Calculated properties

compound  case  method  remark  result
Zr-O cleavage by aqueous HO₂⁻ (O-O bond preserved) in a Zr(OH)₃-OZr(OH)₃ cluster representing ZrO₂  1 M etchant, 3 more waters treated explicitly, bond from the metal to the incoming group forms first  ωB97M-V/C-PCM//B3LYP-D4  this method missed its lab check; in ωB97M-V/SMD it lies below a neighboring minimum, so is no barrier from that side; includes the metal's uptake of water; the metal may hold too few waters; forms with a further bridge, which can be much lower, were left out  ΔG of TS2 vs. separated reactants (H transfer, 25 °C) -185.8 kJ mol⁻¹
aqueous cleavage of the Si-N bond of Si(NHSiH₃)F₂-NHSiH₃ (a cluster model of silicon nitride) by the HO₂⁻ anion with its O-O bond intact  explicit solvation by 3 further H2O, 1 mol dm⁻³ etchant, by an associative mechanism  ωB97M-V/C-PCM//B3LYP-D4  this method missed its lab check; in ωB97M-V/SMD it lies below a neighboring minimum, so is no barrier from that side  ΔG of TS2 vs. separated reactants (H transfer, 25 °C) 0.4 kJ mol⁻¹
the aqueous cleavage of the Si-C bond of SiH-CH2 at a corner of the cage Si4(CH2)6, whose other corners bear H (a cluster model of SiC) by acid hydrolysis with H3O⁺  3 further explicit waters, etchant at 1 mol/L, dissociative path  PBE0-D3(BJ)/SMD//B3LYP-D4  this method missed its lab check; in ωB97M-V/SMD it lies below a neighboring minimum, so is no barrier from that side; probably too high, as the hydronium must stay beside the bond  Gibbs energy of the second transition state relative to the separated reactants (Si-C breaks, 25 °C) 165.6 kJ/mol
the aqueous cleavage of the Ga-P bond of Ga(OH)2(H2O)-PH2 (a cluster model of GaP) by water  6 further explicit waters, in pure water, hydrolysis  PBE0-D3(BJ)/SMD//B3LYP-D4  this method missed its lab check; in ωB97M-V/SMD it lies below a neighboring minimum, so is no barrier from that side; includes the metal's uptake of water; the metal may hold too few waters  ΔG_TS2 relative to the free reactants (Ga-P breaking, T = 25 °C) -3.1 kJ mol⁻¹
Si-O bond-breaking step in wet etching of SiGe (modeled by the Si(GeH₃)₃-OH cluster) by liquid water  associative reaction in pure water with 3 more waters included explicitly  ωB97M-V/C-PCM//B3LYP-D4  this method missed its lab check; in ωB97M-V/SMD it lies below a neighboring minimum, so is no barrier from that side  free energy of the second transition state (Si–O bond breaking and hydrogen transfer) with respect to the isolated reactants at 25 °C 84.0 kJ mol⁻¹
the aqueous oxidation of the Ge-Sn bond of GeF3-SnH3 (a cluster model of GeSn) by HO2⁻  3 further explicit waters, etchant at 1 mol/L, multistep oxidation  ωB97M-V/SMD//B3LYP-D4  this method missed its lab check; no saddle was found, so a constrained structure stands in for it  Gibbs free energy of TS2 (Ge–O bond formation) relative to the separated reactants at 25 °C 27.0 kJ mol⁻¹
Si–N bond-breaking reaction between HF₂⁻ and a cluster mimicking silicon nitride (Si(OH)₃-NHSi(NH₂)₃) under aqueous conditions  explicit solvation by 3 further H2O, 1 mol dm⁻³ etchant, by an associative mechanism  LC-ωPBE-D3(BJ)/SMD//B3LYP-D4  this method missed its lab check; the vibrations don't confirm a saddle  ΔG_TS2 relative to the free reactants (Si-N breaking, T = 25 °C) 16.6 kJ mol⁻¹
hydrolytic Ge–O scission in aqueous acid (H₃O⁺) of the Ge(OH)₃-OSiH₃ cluster representing the oxide of SiGe  explicit solvation by 6 further H2O, 1 mol dm⁻³ etchant, by an associative mechanism  ωB97M-V/SMD//B3LYP-D4  this method missed its lab check; in ωB97M-V/SMD it lies below a neighboring minimum, so is no barrier from that side; probably too high, as the hydronium must stay beside the bond  Gibbs free energy of TS2 (2 H transfers) relative to the separated reactants at 25 °C 37.6 kJ mol⁻¹